Computed values

Calculations on Na incorporated on the Be sublattice (NaBe) in ZnBeSi₂As₄ (space group I4̄) with the study of a defect (r²SCAN, against HSE06's band edges) yield a defect formation energy at mid-gap under the most favorable growth conditions of 1.39 eV and a formation energy of the defect on its preferred site (Fermi level at midgap, most favourable chemical potentials) of 1.39 eV. With the study of a defect (r²SCAN, against HSE06's band edges), we obtain for interstitial F in wurtzite ZnS (space group P63mc) a defect formation energy at mid-gap under the most favorable growth conditions of 0.89 eV and an energy to form the interstitial from its elemental reservoir at a mid-gap Fermi level of -2.02 eV. Calculations on an interstitial Fe atom (Feᵢ) in Ta₃YN₆ (space group P2₁/m) with the study of a defect (r²SCAN, against HSE06's band edges) yield a defect formation energy at mid-gap under the most favorable growth conditions of 1.24 eV and an energy to form the interstitial from its elemental reservoir at a mid-gap Fermi level of 0.94 eV. Calculations on interstitial Cd in As4S3 (space group Pnma) with the study of a defect (r²SCAN+rVV10, against HSE06's band edges) yield a defect formation energy at mid-gap under the most favorable growth conditions of 2.05 eV and an energy to form the interstitial from its elemental reservoir at a mid-gap Fermi level of 0.80 eV. With the study of a defect (r²SCAN, against HSE06's band edges), we obtain for an interstitial Al atom (Alᵢ) in Cd₂Ge₂AsP₃ (space group C2) a defect formation energy at mid-gap under the most favorable growth conditions of 3.49 eV and an energy to form the interstitial from its elemental reservoir at a mid-gap Fermi level of 2.27 eV. With the study of a defect (r²SCAN+rVV10, against HSE06's band edges), we obtain for Ir incorporated on the Sb sublattice (IrSb) in SbS₂ (space group C2/m) a defect formation energy at mid-gap under the most favorable growth conditions of 1.57 eV. Calculations on an interstitial Cu atom (Cuᵢ) in AlGa₂InO₆ (space group C2/c) with the study of a defect (r²SCAN, against HSE06's band edges) yield a defect formation energy at mid-gap under the most favorable growth conditions of 1.55 eV and an energy to form the interstitial from its elemental reservoir at a mid-gap Fermi level of 1.55 eV. With the study of a defect (r²SCAN+rVV10, against HSE06's band edges), we obtain for P incorporated on the Sb sublattice (PSb) in SnGa₄Sb₂Se (space group I4̄2m) a defect formation energy at mid-gap under the most favorable growth conditions of 0.29 eV.